Calculations on KTaN2 (space group I-42d) with SCAN yield a D_calc of 5.69 g/cm^3.